HSE06 ΔSCF on r2SCAN+rVV10 geometries run on hydroxylated monoclinic ZrO2(-111) surface (4.5 bridging OH/nm²), surface Zr atom (bonded to 6 O, and to O of the adsorbate; 1.7 Å below the adsorbate-free surface's top heavy atom) beside intact adsorbed EtOH, surface concentration Γ = 0.75 nm⁻² (remark: its lab check passed, but had no case like this; a bond of the surface opens; less sure for a transition metal in a compound) finished: Zr 3d5/2 chemical shift referenced to the substrate's own Zr 3d5/2 line = 0.06 eV